Crystal; System; Method; Remark; ¹⁷O quadrupolar coupling constant C_Q [MHz]; Asymmetry parameter η of the electric field gradient tensor
InGaZnO4 in the amorphous state; "O atom (bonded to 1 Ga and 2 Zn; 3.14 Å from the defect) at interstitial H (charge +1; as a hydroxyl; nearest metals Zn at 2.5 Å, Zn at 2.5 Å, In at 2.6 Å, Zn at 2.7 Å and Ga at 3.1 Å)"; r²SCAN; "such values missed their lab check; a learned potential made the glass; includes a lasting rearrangement of the glass"; 5.02; 0.63